Calculated properties

formula & space group & experimental value & method & remark & result \\
\hline
cubic Ge(110) covered by monoclinic LaTaO$_4$(100) & - & - & r2SCAN+rVV10 & - & ideal work of separation 0.767 J/m2; shortest interatomic distance across the interface 1.94 Å; dipole-induced potential shift at the interface -1.33 eV \\
β-molybdenum digermanide & I4/mmm & density = 8.91 g/cm³ (β, MoSi2 type, calculated from X-ray cell) & r2SCAN meta-GGA & - & density 8.88 g cm⁻³; energy relative to competing phases 47 meV per atom; cohesive energy E$_c$ 4.56 eV atom⁻¹; DOS at the Fermi level 0.12 per eV per atom \\
Fm-3m Al(100) on P42/mnm GeO2(100), fit 2 & - & - & r2SCAN+rVV10 & - & shortest interatomic distance across the interface 1.78 Å; dipole-induced potential shift at the interface -1.46 eV \\
cubic HfO$_2$(111) covered by rhombohedral Bi$_2$Se$_3$(0001) & - & - & r2SCAN+rVV10 & - & ideal work of separation 0.294 J/m2; shortest interatomic distance across the interface 3.17 Å; dipole-induced potential shift at the interface -0.128 eV \\
monoclinic Ga$_2$O$_3$(100) covered by rhombohedral LiRhO$_2$(10$\bar{1}$4) & - & - & r2SCAN+rVV10 & - & ideal work of separation 2.51 J/m2; shortest interatomic distance across the interface 1.98 Å; dipole-induced potential shift at the interface -0.316 eV \\
tetragonal CuInS$_2$(110) with an antifluorite Na$_2$O(110) overlayer & - & - & r2SCAN+rVV10 with HSE06 band edges & - & VBO (Na$_2$O relative to CuInS$_2$) -1.85 eV; CBO (Na$_2$O relative to CuInS$_2$) 0.553 eV \\
Ti$_3$MoN$_4$ & Pm$\bar{3}$m & - & r2SCAN meta-GGA & - & shear elastic modulus 167 GPa; Young modulus 425 GPa \\
P63/mmc Cd(10-10) on Pbca PdSe2(001) & - & - & r2SCAN+rVV10 & this method failed a lab check: work of separation & ideal work of separation 0.740 J/m2 \\
tetragonal SnO$_2$(100) covered by cubic MgAl$_2$O$_4$(110) & - & - & r2SCAN+rVV10 & - & ideal work of separation 1.93 J/m2; shortest interatomic distance across the interface 1.83 Å; dipole-induced potential shift at the interface -0.417 eV \\
cubic AlP(110) covered by ilmenite-type CaSnO$_3$(01$\bar{1}$2) & - & - & r2SCAN+rVV10 & - & ideal work of separation 1.79 J/m2; shortest interatomic distance across the interface 1.78 Å; dipole-induced potential shift at the interface -2.22 eV \\
film of strontium metasilicate (10$\bar{1}$) (C2/c) on potassium hexachloroplatinate (100) (Fm$\bar{3}$m) & - & - & r2SCAN+rVV10 & - & ideal work of separation 0.563 J/m2; shortest interatomic distance across the interface 2.61 Å; dipole-induced potential shift at the interface 1.34 eV \\
hexagonal Li$_3$P(0001) with a cubic Rb$_2$TeCl$_6$(111) overlayer & - & - & r2SCAN+rVV10 with HSE06 band edges & - & VBO (Rb$_2$TeCl$_6$ relative to Li$_3$P) -2.59 eV; CBO (Rb$_2$TeCl$_6$ relative to Li$_3$P) -0.800 eV \\
Hf$_5$O$_2$ & C2/c & - & r2SCAN meta-GGA & - & first-step mass gain due to Ni uptake 25.4 % \\
hcp yttrium & - & density = 4.457 g/cm³ (given as specific gravity), cohesive energy = 424.7 kJ/mol (enthalpy of sublimation) & r2SCAN meta-GGA & - & density 4.38 g cm⁻³; energy relative to competing phases 0 meV per atom; cohesive energy E$_c$ 4.12 eV atom⁻¹; DOS at the Fermi level 0.86 per eV per atom \\
cubic Cu$_3$NbS$_4$(110) with an orthorhombic P(010) overlayer & - & - & r2SCAN+rVV10 with HSE06 band edges & - & VBO (P relative to Cu$_3$NbS$_4$) 0.664 eV; CBO (P relative to Cu$_3$NbS$_4$) -1.52 eV \\
YOBr on BiITe & - & - & r2SCAN+rVV10 with HSE06 band edges & this method failed a lab check: barrier for holes & VBO (BiITe relative to YOBr) 2.27 eV \\